{"compound": "monoclinic HfO2", "system": "phosphorus-for-oxygen substitution, on the 4e site with 3 Hf + 1 O neighbours at a mean 2.19 Å", "method": "G0W0 from r2SCAN + r2SCAN relaxation energies", "remark": "the host's gap may be too narrow; not converged with the cell's size; not checked against measurements", "transition level above valence band (+3/+1) [eV]": 2.98, "transition level above valence band (+1/-1) [eV]": 3.62}
{"compound": "ordered In0.125Al0.875N", "space_group": "Cm", "system": "tungsten-for-indium substitution, an ordered alloy", "method": "DD-RSH-CAM", "remark": "spin-orbit coupling matters here, and is left out; less sure for a partly filled d or f shell", "transition level above valence band (+3/+2) [eV]": 2.10, "transition level below conduction band (+3/+2) [eV]": 3.13, "transition level above valence band (+2/+1) [eV]": 2.68, "transition level below conduction band (+2/+1) [eV]": 2.54, "transition level above valence band (+1/0) [eV]": 4.32, "transition level below conduction band (+1/0) [eV]": 0.91}